Q: What does HSE06-D3(BJ)//r2SCAN+rVV10 give for the reaction Ga(OiPr)2* + iPrOH(g) → Ga(OiPr)3* + H* (on O) at a top Ga atom (originally bonded to 3 O) on pristine β-Ga2O3(010) (1.37 nm² surface cell) (remark: not checked against measurements; a state may be metastable; the surface is metastable, as it has a lower form)?
A: The reaction energy of the ligand's uptake is -1.32 eV.

Task: estimate the harmonic transition-state theory on optB88-vdW//rev-vdW-DF2 result for the reaction Rh(CH2CHCHCH2)(Cp)* → Rh(CH2CHCCH2)(Cp)* + H* on Rh(111) precovered with 10.2 O per nm² (surface cell area 1.57 nm²) (remark: the same calculation in rev-vdW-DF2 missed its lab check on clean surfaces' barriers; an adsorbate's ring lies on the surface, and has nearly left its metal; may be too fast, as any rise to the separated fragments isn't counted).
Answer: log10 of the forward rate constant in s⁻¹ (200 °C) 3.6, log10 of the forward rate constant in s⁻¹ (300 °C) 5.5 and log10 of the forward rate constant in s⁻¹ (400 °C) 6.9

Task: estimate the harmonic transition-state theory on rev-vdW-DF2 result for adsorbed Al(C2H5)3 splitting into adsorbed Al(C2H5)2 and adsorbed C2H5 on the Al-terminated (110) facet of Al3Ta, precovered with 5.0 C2H5 nm⁻² (surface cell area 1.4 nm²) (remark: this method missed its lab check on clean surfaces' barriers; it may split as it lands; the layer rearranges into a higher form than its reference, and a lower one may exist; no saddle, and the path may rise further; may be too fast, as any rise to the separated fragments isn't counted).
Answer: log10 of the forward rate constant in s⁻¹ (200 °C) -11.9, log10 of the forward rate constant in s⁻¹ (300 °C) -8.4 and log10 of the forward rate constant in s⁻¹ (400 °C) -5.9

Task: estimate the r²SCAN result for Hf0.5Zr0.5O2:(Y,W) in the polar Pca2₁ phase, on 12.5% and 6.25% of cation sites respectively (zero stress, single Hf13Zr13Y4W2O64 SQS, homogeneous polarization switching via the tetragonal phase) (remark: the same calculation in r2SCAN+rVV10 missed its lab check; real films switch at far lower fields).
Answer: intrinsic coercive field from the path's steepest slope (forward) 9.8 MV/cm and intrinsic coercive field from the path's steepest slope (backward) 7.6 MV/cm

Q: What does G0W0@ωB97X-D3(BJ)//ωB97X-D3(BJ) give for gaseous MoO2Br2 (name: dibromodioxomolybdenum) (remark: not checked against measurements)?
A: The binding energy of occupied level 7 (counted from the highest, with levels of like energy grouped) is 14.1 eV, the binding energy of occupied level 8 (counted from the highest, with levels of like energy grouped) is 14.5 eV, the binding energy of occupied level 9 (counted from the highest, with levels of like energy grouped) is 14.8 eV, the binding energy of occupied level 10 (counted from the highest, with levels of like energy grouped) is 15.2 eV, the binding energy of occupied level 11 (counted from the highest, with levels of like energy grouped) is 15.6 eV and the binding energy of occupied level 12 (counted from the highest, with levels of like energy grouped) is 24.8 eV.

Q: What does ωB97X-D3(BJ) give for the product complex of the gas-phase protolysis Ru(acac)3 + HCl → Ru(acac)2Cl + Hacac (doublet; Hacac: acetylacetone (enol), acac: acetylacetonate)?
A: The H-O distance (bond that the reaction forms) is 1.00 Å and the H-O Mayer bond order (bond that the reaction forms) is 0.90.

Q: What does optB88-vdW//rev-vdW-DF2 give for the reaction SiH3Cl* → SiH3* + Cl* on Co/Si-terminated CoSi(100) precovered with 1.3 iPr-amd per nm² (1.56 nm² cell, iPr-amd: N,N'-diisopropylacetamidinate) (remark: not checked against measurements; it may split as it lands)?
A: The reaction energy (each species adsorbed separately) is -0.12 eV.

Q: What does rev-vdW-DF2 give for the reaction ScCp2Cl* → ScCpCl* + (Cp)* on Al/Sc-terminated Al3Sc(111) precovered with 15.3 Al per nm² (surface cell area 2.03 nm²) (remark: this method missed its lab check on clean surfaces' barriers; the surface itself rearranges; the layer rearranges into a higher form than its reference, and a lower one may exist; only an estimate, as no saddle converged; it binds differently on the clean surface; DFT didn't follow the whole path; the clean surface's value is doubtful)?
A: The energy of the transition state less that on the clean surface, both relative to the gas is 0.61 eV.

Q: What does HSE06 on r2SCAN geometries give for an O atom (bonded to 3 Ga; 2.92 Å from the defect) at interstitial H (charge -1; as H on metal; nearest metals Ga at 1.5 Å, Zn at 2.1 Å, Ga at 2.5 Å, Ga at 2.8 Å and Ga at 2.9 Å) in amorphous gallium zinc oxide with an atomic Ga:Zn ratio of 5:1 (remark: such values missed their lab check; a learned potential made the glass; usually not the lowest form at this charge)?
A: The quadrupole coupling C_Q of ¹⁷O is 5.32 MHz.

Task: estimate the LAK + Landauer transport result for Ta substituting for Al at the Σ3 (111)[1-10] symmetric tilt grain boundary in CsCl-type NiAl (1.76 solute atoms per nm²) (remark: the same calculation in r2SCAN missed its lab check on pure metals' clean boundaries; may not be converged).
Answer: specific resistance added to the clean boundary's 0.528 fΩ m², specific resistance 1.25 fΩ m², mean electron reflection probability 57.3 % and Landauer conductance per area 0.4604 ×10¹⁵ S/m²

Task: estimate the r2SCAN-D4//ωB97X-D3(BJ) result for the gas-phase protolysis MoHCp2I + HI → MoCp2I2 + H2 (remark: the same calculation in ωB97M-V missed its lab check on transition metals' reaction enthalpies).
Answer: reaction enthalpy at 298 K -49.3 kJ/mol

Q: What does DD-PBE0 on HSE06 geometries give for Nb_{Zr}-C_{O} in m-zirconium oxide (charge 0, spin 1/2, on the O site with 4 Zr at a mean 2.21 Å, about C1 symmetry, nucleus: O with 3 Zr at 2.15 to 2.27 Å and 1 Nb at 2.23 Å, 2.54 Å from the atom with the most spin) (remark: this charge is never the stable one)?
A: The isotropic ¹⁷O hyperfine coupling a is -23.8 MHz, the axial ¹⁷O hyperfine coupling b (A∥ = a + 2b) is -10.5 MHz, the quadrupole coupling eQVzz/h of ¹⁷O is -1.68 MHz and the net spin on the atom (in its Voronoi cell) is 0.065 electrons.

Task: estimate the HSE06 on r2SCAN geometries result for a Zn atom (bonded to 4 O; 2.45 Å from the defect) at an O vacancy (charge +2; the missing O was bonded to 1 In, 1 Ga and 2 Zn; nearest metals Zn at 1.9 Å, Ga at 2.0 Å, Zn at 2.4 Å, In at 2.5 Å and Ga at 3.2 Å) in amorphous InGaZnO4 (remark: such values missed their lab check; a learned potential made the glass).
Answer: quadrupole coupling C_Q of ⁶⁷Zn -28.7 MHz

Task: estimate the PBEsol with a finer k-mesh on r2SCAN+rVV10 geometries result for the LaNiO3(001)/Pca2_1-Hf0.5Zr0.5O2(001)/LaNiO3(001) heterostructure in short circuit with NiO2 electrode termination at both interfaces (8 cation planes thick, ordered alloy, cubic perovskite LaNiO3 strained to fit the film, abrupt single-domain model, polarization counted from cubic fluorite) (remark: the same calculation in r2SCAN+rVV10 missed its lab check; the electrode is strained by up to 6.2%; an electrode reconstructed; a band edge is near the Fermi level in r2SCAN+rVV10, so carriers may spill into the film; includes any change in the interface's bonding).
Answer: change in the electron barrier on polarization switching (pointing away from the electrode minus toward it) 0.01 eV

Task: estimate the PBEsol on r2SCAN geometries result for one impact of a neutral 25 eV Xe atom on Br-terminated Si(100)-(2×1) (one Br per dimer atom) (normal-incidence trajectory, lateral offset 0.93 Å from Br (2.1 Å above top) and 0.70 Å from Si (at top), T = 0 K, evaluated when the force on the projectile is greatest) (remark: not checked against measurements; one trajectory, not a mean).
Answer: potential energy (relative to the slab at rest and the projectile far away) 8.44 eV

Task: estimate the r²SCAN result for Sr_{Hf}-S_{O} in monoclinic hafnium dioxide in P2_1/c (lowest-energy configuration for each charge state) (remark: not checked against measurements).
Answer: lowest principal value of the elastic dipole (positive if it expands the crystal) (charge +2, Fermi level at the valence band top) 16.8 eV, middle principal value of the elastic dipole (positive if it expands the crystal) (charge +2, Fermi level at the valence band top) 26.6 eV and highest principal value of the elastic dipole (positive if it expands the crystal) (charge +2, Fermi level at the valence band top) 30.8 eV

Task: estimate the LDA on r2SCAN+rVV10 geometries result for a polar Pca2_1 Hf0.5Zr0.5O2(001) slab between the Ta faces of two TaN(111) electrodes shorted together (8 cation planes thick, ordered alloy, rock-salt TaN strained to fit the film, abrupt single-domain model, polarization counted from cubic fluorite, with 1/2 O removed and 1/2 N added for each outermost cation at its top interface, polarized away from the top interface) (remark: not checked against measurements; an electrode reconstructed).
Answer: out-of-plane electric field in the film (negative if it opposes the polarization) 2.4 MV/cm

Task: estimate the HSE06 on r2SCAN geometries result for GaAs (F-43m) with Y replacing 3.12% of the Ga atoms (6.9×10²⁰ cm⁻³) (neutral dopants in a periodic supercell, undoped r2SCAN lattice parameters, without SOC) (remark: not checked against measurements).
Answer: shift of the valence band edge on doping (aligned at the host's cores) -0.061 eV, spectral weight kept by the valence band edge 97 %, share of the valence band edge on Y 3.1 %, shift of the conduction band edge on doping (aligned at the host's cores) 0.023 eV, spectral weight kept by the conduction band edge 91 % and share of the conduction band edge on Y 0.1 %

Q: What does r²SCAN give for an O atom (bonded to 4 In; 3.10 Å from the defect) at interstitial H (charge +1; as a hydroxyl; nearest metals Zn at 2.3 Å, In at 2.6 Å, In at 2.7 Å, In at 2.8 Å and In at 3.0 Å) in amorphous indium zinc oxide with an atomic In:Zn ratio of 2:1 (remark: such values missed their lab check; a learned potential made the glass)?
A: The quadrupole coupling C_Q of ¹⁷O is -2.22 MHz and the field-gradient asymmetry η is 0.84.

Q: What does HSE give for Si_{In}-P_{In} in ZB indium monophosphide (charge +2, spin 1/2, about Cs symmetry, nucleus: P with 1 P at 2.25 Å and 3 In at 2.63 to 2.66 Å, 4.29 Å from the atom with the most spin) (remark: the isotropic part lacks core polarization)?
A: The isotropic ³¹P hyperfine coupling a is 68.7 MHz and the axial ³¹P hyperfine coupling b (A∥ = a + 2b) is 23.2 MHz.

Q: What does CCSD(T)//ωB97X-D3(BJ) give for the gas-phase dissociative electron attachment e⁻ + InBr3(NHMe2) → InBr3⁻ + HNMe2 (remark: not checked against measurements)?
A: The thermochemical threshold energy at 0 K is -0.93 eV.

Q: What does r²SCAN give for one additional H atom incorporated in an amorphous Ti42C17N41 matrix (ensemble mean over cells, highest-energy saddle on the easiest percolating route) (remark: a learned potential made the glass)?
A: The distance from H to the nearest host atom is 1.28 Å and the coordination number of H is 3.

Q: What does HSE06 on r2SCAN geometries give for a Zn atom (bonded to 4 O; 3.74 Å from the defect) at an O vacancy holding one H (charge -1; as H on metal; the missing O was bonded to 1 Ga and 2 Zn; nearest metals Ga at 1.8 Å, Zn at 1.9 Å, Zn at 2.5 Å, Ga at 2.9 Å and Zn at 3.4 Å) in a-InGaZnO (In:Ga:Zn = 1:3:6) (remark: such values missed their lab check; a learned potential made the glass; it may ionize in a larger cell; metals trap two of the electrons, and in HSE06 such forms are almost never as stable as charge +1)?
A: The quadrupole coupling C_Q of ⁶⁷Zn is -26.8 MHz.

Task: estimate the RPBE//rev-vdW-DF2 result for the reaction Zr(CH3O)(MeCp)2(CH3)* → Zr(CH3O)(MeCp)2* + CH3* on Al-terminated D023-ZrAl3(110) (remark: the reactant is unbound in this method, so this means little).
Answer: activation barrier from the adsorbed reactant 0.58 eV

Task: estimate the RPBE on r2SCAN geometries result for Fe impurity in iridium(IV) oxide in P4_2/mnm (chemical-potential range limited by precipitation of the pure elements or by vacancies forming spontaneously, without other compounds as competing phases) (remark: not checked against measurements).
Answer: equilibrium activation energy of diffusion as an interstitial, from its most stable site (Ir-rich) 3.87 eV and equilibrium activation energy of diffusion as an interstitial, from its most stable site (O-rich) 5.70 eV

Q: What does r2SCAN+rVV10 on rescaled rev-vdW-DF2 geometries give for inward diffusion of O on N-terminated ε-TaN (10-11) (weakest-bound atom of a 9.5 atoms/nm² O adlayer (8 per supercell), from its preferred adsorption site to its preferred subsurface site in the top 2.15 Å, others still adsorbed) (remark: not checked against measurements; the layer reconstructs the surface, and other reconstructions may be lower; metastable, as a structure with a displaced host atom lies lower; the highest saddle may be that of a move along the surface; the saddle leads to a state with a displaced host atom)?
A: The overall barrier (without zero-point energy) is 2.41 eV.

Task: estimate the GGA-PBEsol result for Au migration by the vacancy mechanism in Nb in Im-3m (path: the lowest for long-range travel, on Nb's site, paired with a vacancy of Nb) (remark: an unconfirmed saddle; this method missed its lab check).
Answer: lowest principal value of the saddle's elastic dipole less the ground state's orientation average (positive if it expands the crystal) -3.3 eV, middle principal value of the saddle's elastic dipole less the ground state's orientation average (positive if it expands the crystal) 3.0 eV and highest principal value of the saddle's elastic dipole less the ground state's orientation average (positive if it expands the crystal) 3.0 eV

Task: estimate the r²SCAN result for an In atom (neighbours O at 2.09, 2.17, 2.17, 2.20 and 2.22 Å; nearest metal Zn at 2.93 Å) in amorphous indium zinc oxide with an atomic In:Zn ratio of 1:2 (quenched sample no. 7, free of defects) (remark: not checked against measurements; a learned potential made the glass).
Answer: initial-state In 1s binding-energy shift (relative to its element's mean in the defect-free film) 0.41 eV

Task: estimate the r2SCAN on r2SCAN+rVV10 geometries result for a C atom (in C2H6In; bonded to 3 H and In; one of 2 alike) of the adsorbed product of the step InMe3 → InMe2* + Me* on pristine Pt(111) (θ = 0.94 nm⁻²) (remark: the program warned about the relaxation's electronic state; the product may have lower forms).
Answer: Bader charge of C (ground state) -0.41 e, Bader charge of C (with the core hole, counting its charge) -1.21 e and adsorbate's gain of Bader electrons with the core hole (which overstates the charge transfer) 0.52

Q: What does r²SCAN give for an O atom (bonded to 1 In and 3 Ga; 3.63 Å from the defect) at an O vacancy holding two H (charge 0; as two H on metals; the missing O was bonded to 2 In and 2 Ga; nearest metals Ga at 1.6 Å, Ga at 1.9 Å, In at 2.9 Å, In at 3.4 Å and In at 3.5 Å) in a-InGaZnO (In:Ga:Zn = 3:2:1) (remark: such values missed their lab check; a learned potential made the glass; includes a lasting rearrangement of the glass)?
A: The quadrupole coupling C_Q of ¹⁷O is 1.91 MHz and the field-gradient asymmetry η is 0.78.

Q: What does r²SCAN give for interstitial B near the interface of HfO2/SiO2 on Si(001) (model 2) (0.0 Å into the amorphous SiO2 from interface 3, the second interface of SiO2 with HfO2, bonded to 2 O at charge +3, bonded to 2 Hf + 1 O at charge -1) (remark: one site in one model; one charge is only metastable; includes a wider rearrangement of the stack; not converged with the cell's size; its depth differs with its charge; the same calculation in HSE06 missed its lab check)?
A: The transition level above valence band of Si (+3/+2) is -0.24 eV.

Q: What does PBEsol ΔSCF on r2SCAN+rVV10 geometries give for a C atom (in C2H5S; bonded to 2 H, C and S) of reacted EtSH (split into C2H5S (on Y) and H (on O)) on clean (111) facet of bixbyite-structured Y2O3 (θ = 0.52 nm⁻²) (remark: not checked against measurements; other products may be lower)?
A: The core-level C 1s binding-energy shift (relative to C bonded to 2 H, C and S in gaseous EtSH) is -1.40 eV.